compound, space group, theory, result
Ca3Cu2Zn2As4, P-3m1, DFT-r2SCAN, mean on-site interatomic force constant (IFC) for Ca 70 N/m; mean on-site interatomic force constant (IFC) for Cu 88 N/m; mean on-site interatomic force constant (IFC) for Zn 77 N/m; mean on-site interatomic force constant (IFC) for As 125 N/m
Ti3SeCl7, P3, r2SCAN+U+rVV10, mean on-site interatomic force constant (IFC) for Ti 161 N/m; mean on-site interatomic force constant (IFC) for Se 139 N/m; mean on-site interatomic force constant (IFC) for Cl 87 N/m
Y2CoIn8, P4/mmm, DFT-r2SCAN, mean on-site interatomic force constant (IFC) for Y 104 N/m; mean on-site interatomic force constant (IFC) for Co 101 N/m; mean on-site interatomic force constant (IFC) for In 80 N/m
SrTiF6·2H2O, P2_1/c, DFT-r2SCAN, mean on-site interatomic force constant (IFC) for Sr 126 N/m; mean on-site interatomic force constant (IFC) for Ti 506 N/m; mean on-site interatomic force constant (IFC) for O 580 N/m; mean on-site interatomic force constant (IFC) for H 280 N/m; mean on-site interatomic force constant (IFC) for F 123 N/m
TiSe5, Cmcm, r2SCAN+rVV10, mean on-site interatomic force constant (IFC) for Ti 202 N/m; mean on-site interatomic force constant (IFC) for Se 113 N/m
Zn2NiV3O8, C2, r2SCAN+U, mean on-site interatomic force constant (IFC) for Zn 169 N/m; mean on-site interatomic force constant (IFC) for Ni 210 N/m; mean on-site interatomic force constant (IFC) for V 300 N/m; mean on-site interatomic force constant (IFC) for O 214 N/m
Ni3B7O13I, F-43c, r2SCAN+U, mean on-site interatomic force constant (IFC) for Ni 165 N/m; mean on-site interatomic force constant (IFC) for B 531 N/m; mean on-site interatomic force constant (IFC) for O 433 N/m; mean on-site interatomic force constant (IFC) for I 53 N/m
beta-zinc(II) oxalate, -, DFT-r2SCAN, mean on-site interatomic force constant (IFC) for Zn 145 N/m; mean on-site interatomic force constant (IFC) for C 890 N/m; mean on-site interatomic force constant (IFC) for O 439 N/m